Computed values

According to transition-state theory on rev-vdW-DF2//r²SCAN+rVV10, the reaction Ru(tmm)(CO)3 → Ru(tmm)(CO)2* + CO (Ru(tmm)(CO)3 = tricarbonyl(trimethylenemethane)ruthenium) at a full inhibitor layer of HCOOH (bound by HCOOH + OH* → CHO2* + H2O; 4.1 per nm²) on amorphous SiO2 with 4.1 OH/nm² (1.45 nm² cell, gas at 10 Pa) (remark: not checked against measurements; an unconfirmed saddle; one patch of a glass that a learned potential made; the separated products may be too high; the slab has a lower form; with estimated vibrations) has a log10 of the net rate per site in s⁻¹, ignoring competing reactions (150 °C) of -18.3, a log10 of the net rate per site in s⁻¹, ignoring competing reactions (250 °C) of -15.1 and a log10 of the net rate per site in s⁻¹, ignoring competing reactions (350 °C) of -12.9.